According to optB88-vdW//rev-vdW-DF2, SiH₃SiH₂ on Si-terminated C54 TiSi₂(111) with preadsorbed CH₃CH(CH₃)O (4.4 nm⁻²) (surface cell area 1.36 nm²) (remark: the same calculation in rev-vdW-DF2 missed its lab check on clean surfaces; the surface itself rearranges; the layer rearranges into a higher form than its reference, and a lower one may exist; an adsorbed state may be short-lived; the layer has a lower arrangement that the search missed; the search may have missed a lower arrangement of the layer) has a reaction energy of formation from gaseous SiH₄ and gaseous H₂ of 0.65 eV and an adsorption energy difference from the bare surface (positive if weaker) of 1.13 eV.

At the DFT-r2SCAN level, an O atom (bonded to 1 In and 3 Ga; 3.73 Å from the defect) at interstitial H (charge -1; as a hydroxyl; nearest metals Ga at 2.4 Å, Ga at 2.5 Å, Ga at 2.5 Å, Ga at 2.8 Å and In at 2.9 Å) in amorphous indium gallium oxide with an atomic In:Ga ratio of 1:1 (remark: not checked against measurements; a learned potential made the glass; it may ionize in a larger cell; metals trap two of the electrons, and in HSE06 such forms are almost never as stable as charge +1; includes a lasting rearrangement of the glass; without the cell's charged background, about 0.2 eV higher per unit of positive charge; with the core hole its sign may differ) shows an initial-state O 1s core-level binding energy shift relative to the O average in the defect-free film of 0.03 eV and an initial-state ΔBE(O 1s) vs. the same atom without the defect of 0.02 eV.

At the DFT-r2SCAN level, a periodically ordered alloy containing 1 Sn_Si per 8 Si lattice sites in elemental silicon in Fd-3m (P-43m Si₇Sn simulation cell, zero net charge) shows a mean a-axis lattice parameter in terms of the host cell of 5.579 Å and a volume difference from the pure host crystal per tin atom of 12.6 Å³.

According to r2SCAN+rVV10, a free-standing (110) film of 4 cation layers cut from tetragonal (P42/nmc) HfO2 (indexed on a 3.6 × 3.6 × 5.2 Å cell, bare, held to its symmetry) (remark: not checked against measurements; keeps its phase only while its symmetry is held) has an average bond length in cation layer 1 from the surface (averaged over both surfaces) of 2.072 Å and an average bond length in cation layer 2 from the surface (averaged over both surfaces) of 2.134 Å.

At the rev-vdW-DF2//r2SCAN+rVV10 level, Hf(NMe2)4 adsorbed on hydroxylated β-Ga2O3(010), with 5.8 terminal OH and 5.8 bridging OH per nm² (coverage 0.73 per nm², reacted: HfC8H26N4 (with H2 from the surface, on O)) (remark: not checked against measurements; other products may be lower) shows a reactive adsorption energy relative to the gas-phase molecule (negative = exothermic) of -2.82 eV.

At the DFT-r2SCAN level, Rh-site Sc at the (111) ISF in elemental rhodium in Fm-3m shows a scandium Bader net charge at the nearest site to the fault plane of 1.56 e, a nearest-neighbour distance of Sc at the site closest to the fault plane of 2.698 Å, a net atomic charge of Sc from Bader analysis, far from the fault of 1.57 e, a shortest bond length of Sc in the bulk-like region away from the fault of 2.702 Å and a defect relaxation volume away from the fault, in the bulk-like region of 4.0 Å³.

According to transition-state theory on r2SCAN+rVV10, the reaction [C2H3O2]* + Mo(MeCp)(CO)2(NO) → [C2H3O2]Mo(MeCp)(CO)(NO)* + CO (Mo(MeCp)(CO)2(NO) = dicarbonyl(methylcyclopentadienyl)(nitrosyl)molybdenum) at a full inhibitor layer of acetic acid (bound by AcOH + NH2* → C2H3O2* + NH3; 4.3 per nm²), less one molecule per cell, on amorphous Si3N4 with 4.3 NH2 and 4.3 NH per nm² (1.16 nm² cell, gas at 10 Pa) (remark: not checked against measurements; its edge-sharing tetrahedra may be unusually reactive; one patch of a glass that a learned potential made; the slab has a lower form; with estimated vibrations) has a log10[k_des(product) (s⁻¹)] at 250 °C of 11.8 and a decadic logarithm of the reaction probability per incident molecule at 250 °C of -13.5.

At the binary-encounter-Bethe (BEB) theory on Hartree-Fock orbitals with an ωB97M-V threshold level, gaseous SCl3 (name: sulfur trichloride) (remark: not checked against measurements) shows an electron-impact TICS at 10 eV of 0.0445 Å², an electron-impact TICS at 12 eV of 0.261 Å², an electron-impact TICS at 15 eV of 1.50 Å², an electron-impact TICS at 20 eV of 4.42 Å², an electron-impact TICS at 30 eV of 8.45 Å² and an electron-impact TICS at 50 eV of 11.7 Å².

At the r2SCAN on r2SCAN+rVV10 geometries level, a C atom (in C3H10N, which has no bond to the surface; bonded to 3 H and N) of reacted HNEtMe (turned into C3H10N (with H from the slab, with no bond to the surface)) on (0001) surface of α-quartz (SiO₂) with 9.7 geminal silanol groups per nm² (areal coverage of 0.70 per square nanometer) (remark: other products may be lower) shows a C Bader charge (ground state) of 0.30 e, a C Bader charge (core-hole state, incl. hole charge) of -0.77 e and an increase in the adsorbate's Bader electron population with the core hole (an overestimate of the charge transfer) of 0.08.

At the r2SCAN+rVV10 level, wurtzite GaN with Yb on 33.3% of the cation sites (stress-free, one quasi-random Ga32Yb16N48 cell) (remark: not checked against measurements) shows a piezoelectrically stiffened longitudinal sound velocity along the c axis of 5.73 km s⁻¹.

According to rev-vdW-DF2, Mo(CO)₆(ads) on Si-terminated t-MoSi₂(112) (Cl precoverage = 2.4 nm⁻²) (surface cell area 1.65 nm²) has a q_Bader(ads) of -0.06 e, a change in surface work function after adsorption of -0.09 eV and a highest unscaled harmonic adsorbate frequency ω_max of 2096 1/cm.

At the ωB97X-D3(BJ) level, the transition state of the gas-phase reaction CoCp2 + Si(OH)(NH2)3 → Co(OSi(NH2)3)Cp + CpH (quartet path; second reactant: a molecular model of a silanol on nitride; surface modeled: silicon nitride) (remark: another of the model's groups binds in the highest saddle, which may lie too low) shows an imaginary frequency magnitude of 1214 1/cm, a r_Co–N (extra reactant–reactant bond) of 2.15 Å, a Mayer bond index of the additional Co–N bond joining the two reactants of 0.43, a Hirshfeld charge of the first reactant fragment of 0.01 e and a net spin population (α − β) on the first reactant moiety of 2.89.

At the HSE06 at r2SCAN's lattice level, C on O's site next to N on O's site in α-Al2O3 in R-3c (charge +3, C1 symmetry, local vibrational mode: the 2nd highest of 2, shared by the defect's C and N) (remark: its lab check passed, but had no case like this; may lie within the host's longitudinal optical band) shows a harmonic vibrational wavenumber of 961 1/cm.

At the PBE0-D3(BJ)//ωB97X-D3(BJ) level, dissociative ionization of gaseous CHFI₂ into CHI₂ + F⁺ + 2 e⁻ by electron impact shows a reaction threshold energy from thermochemistry at 0 K of 21.75 eV.

According to ωB97X-D3(BJ), gaseous SnF4(AsH3) (name: (arsine)tetrafluorotin) has a θ_max(F–Sn–F) of 118 degrees.

According to r2SCAN-D4//ωB97X-D3(BJ), dissociative electron capture by gaseous SiH₂FCl to give SiH₂F⁻ and atomic chlorine (remark: not checked against measurements) has a reaction threshold energy from thermochemistry at 0 K of 3.48 eV.

According to r2SCAN-D4/SMD//B3LYP-D4, the wet-etch reaction in which aqueous H₃PO₄ cleaves the P-O bond of PO(OH)₂-OSi(OH)₃ (a molecular model of phosphosilicate glass) (direct mechanism with no adduct intermediate, 3 additional explicit waters, etchant concentration 1 mol/L) (remark: this method missed its lab check) has a ΔG(separated reactants → reactant complex) at 25 °C of -26.4 kJ/mol, a Gibbs energy of the transition state relative to the separated reactants (P-O forms, P-O breaks and H transfer, 25 °C) of 120.0 kJ/mol and a Gibbs energy ΔG of the post-reactive complex relative to the reactants at infinite separation (25 °C) of -3.6 kJ/mol.

According to DLPNO-CCSD(T)/CBS//B3LYP-D4 plus ωB97M-V/SMD solvation, the reaction between H₃PO₄ and Si(OSiH₃)₄ in aqueous solution giving Si(OSiH₃)₃(OP(O)(OH)₂) and SiH₃(OH) (1 mol dm⁻³ in pure water, undissociated forms, no explicit solvent) (remark: checked against only a few measurements) has a free-energy change ΔG from reactants to products at 25 °C of 16.2 kJ/mol.

According to PBEsol ΔSCF on HSE06 geometries, an Al atom (bonded to 4 O at 1.72 to 1.84 Å; 2.1 Å from the defect's centre; 1.9 Å into the amorphous Al2O3 from the interface) at an O vacancy (charge 0; 0.1 Å into the amorphous In3GaZn2O8 from the interface) in a stack of a-Al₂O₃/a-In₃GaZn₂O₈ stack (remark: atoms' shifts narrowly missed their lab check; one small model of the interface; not converged with the cell's size; the frozen core made Al's shifts 12% off in test molecules) has a core-level shift (CLS) of Al 2p from its mean binding energy inside the pristine (defect-free) amorphous Al₂O₃ of -0.01 eV, a ΔE_init(Al 2p) relative to the mean binding energy inside defect-free a-Al₂O₃ of 0.20 eV and a final-state contribution to the Al 2p core-level shift relative to the mean line inside defect-free amorphous Al₂O₃ of -0.21 eV.

At the r2SCAN+rVV10 level, single Cu atom on suspended graphene with one C vacancy and N substituted at all 3 rim sites (adsorption geometry, 71-atom sheet under periodic boundary conditions) shows a work function on the adatom side of the sheet of 3.93 eV.

At the ωB97M-V/SMD//B3LYP-D4 level, the third transition structure along the aqueous pathway for H₂SO₄-facilitated Si–N scission by water in silicon nitride modeled as a SiF₃-NHSiH₃ cluster (3 further explicit waters, etchant at 1 mol/L, its parts already together, associative path; at this point: Si-O forms) shows a Wiberg bond order between the central Si and the leaving N of 0.49, a central Si atomic charge (IAO) of 2.02 e, an IAO charge on the leaving N of -0.95 e and a Wiberg bond index of the forming Si–O bond of 0.05.

According to harmonic transition-state theory on rev-vdW-DF2, SiCl₃I(a) → SiCl₂I(a) + Cl(a) on the Si-terminated (111) face of CoSi₂ (remark: this method missed its lab check on barriers) has a log10(k_f/s⁻¹) at 200 °C of 2.1, a log10(k_f/s⁻¹) at 300 °C of 4.1, a log10(k_f/s⁻¹) at 400 °C of 5.5, a log10 of the backward rate constant in site⁻¹ s⁻¹ at 300 °C and unit coverages of -3.8 and a reactive sticking coefficient at 300 °C (log10) of -8.8.

At the TASK level, a Si dangling bond bonded to two C atoms and one N atom near the interface between nitrided SiO₂ and 4H-SiC(11-20) (0.7 Å from interface 1, 4H-SiC side) (remark: one site in one model; the same calculation in HSE06 failed its lab check) shows a U_eff (q = 0) of 1.55 eV.

According to harmonic transition-state theory on optB88-vdW//rev-vdW-DF2, *CH₂CHO + *O → *CHCHO + *OH on Mo(321) (remark: the same calculation in rev-vdW-DF2 missed its lab check on barriers) has a log10 of the site-normalized forward rate constant in s⁻¹ at unit coverages, 200 °C of -1.0, a log10 of the site-normalized forward rate constant in s⁻¹ at unit coverages, 300 °C of 1.5, a log10 of the site-normalized forward rate constant in s⁻¹ at unit coverages, 400 °C of 3.2 and a log10 of the backward rate constant in site⁻¹ s⁻¹ at 300 °C and unit coverages of 3.6.

At the r2SCAN+SOC level, CoMo₂B₂ in Immm (remark: not checked against measurements) shows an electron-phonon coupling parameter of 0.351, an electron–phonon transport coupling parameter λ_tr for current along a of 0.374, a transport electron-phonon coupling constant λ_tr along b of 0.399, a c-axis transport electron–phonon coupling constant of 0.385 and a logarithmically averaged phonon energy ħω_log of 31.5 meV.

According to unimolecular rate theory on PBE0-D3(BJ), gaseous RuO3 (partial pressure 10 Pa in 100 Pa of N₂) (remark: the same calculation in ωB97M-V missed its lab check on main-group rates; the fastest channel needs a change of spin, so may be far slower) has a log10 of the upper limit to the total single-step unimolecular decomposition rate in s⁻¹ at 100 °C of -39.8, a log10 of the upper limit to the total single-step unimolecular decomposition rate in s⁻¹ at 200 °C of -28.8, a log10 of the upper limit to the total single-step unimolecular decomposition rate in s⁻¹ at 300 °C of -21.7 and a log10 of the upper limit to the total single-step unimolecular decomposition rate in s⁻¹ at 400 °C of -16.8.

According to harmonic transition-state theory on rev-vdW-DF2, CH₃Br(a) → CH₃(a) + Br(a) on the Si-terminated (10-12) face of NbSi₂ (remark: this method missed its lab check on barriers) has a log10(k_f/s⁻¹) at 200 °C of 7.0, a log10(k_f/s⁻¹) at 300 °C of 8.1, a log10(k_f/s⁻¹) at 400 °C of 8.9, a log10 of the backward rate constant in site⁻¹ s⁻¹ at 300 °C and unit coverages of -7.9 and a reactive sticking coefficient at 300 °C (log10) of -3.0.

At the DFT-r2SCAN level, a Zn atom (bonded to 4 O at 1.95 to 2.13 Å) in amorphous indium zinc oxide with an atomic In:Zn ratio of 5:1 (defect-free quenched configuration #1) (remark: such values missed their lab check; a learned potential made the glass) shows a zinc-67 quadrupolar coupling C_Q of 20.0 MHz and an EFG tensor asymmetry of 0.83.

According to rev-vdW-DF2//r2SCAN+rVV10, tricarbonyl(trimethylenemethane)ruthenium adsorbed on a full inhibitor layer of benzenethiol (bound by PhSH → C6H5S* + ½ H2; 5.4 per nm²) on Cu(111) (clean surface) (1.48 nm² supercell) (remark: not checked against measurements) has an energy change on adsorption of the intact molecule (negative if bound) of -0.37 eV.

According to r2SCAN+SOC + Boltzmann transport with a constant mean free path, PdAsSe in P2₁3 (r2SCAN-optimized geometry) (remark: the same calculation in r2SCAN missed its lab check; the mean Hall coefficient's sign depends on the scattering that is assumed) has an ordinary R_H at 295 K (low-field limit, negative if electron-like) of 2.19 ×10⁻¹⁰ m³/C.

According to DFT-r2SCAN, the Ta vacancy on the Si-terminated (211) surface of CuAl₂-type Ta₂Si (lowest-energy displacement pattern found for the top atoms in the termination's own unit cell) (remark: this method missed its lab check on pure metals' adatoms; a lower path may exist; a lower form of the defect may exist; may include the magnetism of the slab's underside; uses lower magnetic states in which it wasn't relaxed; this form of the face wouldn't be stable in equilibrium) has a barrier height for migration along the [-111] direction of 4.39 eV and an activation energy for diffusion along [-111] (formation + migration), stoichiometric crystal at 300 °C of 5.82 eV.

According to DFT-r2SCAN, an O atom (bonded to 1 In and 2 Ga; 3.21 Å from the defect) at an O vacancy holding two H (charge 0; as two H on metals; the missing O was bonded to 2 In, 1 Ga and 1 Zn; nearest metals Ga at 1.8 Å, In at 2.2 Å, In at 2.3 Å, Zn at 2.3 Å and In at 3.6 Å) in amorphous InGaZnO₄ cooled from the melt at 270 K/ps (remark: such values missed their lab check; a learned potential made the glass) has a C_Q(¹⁷O) of 4.51 MHz and an EFG tensor asymmetry of 0.66.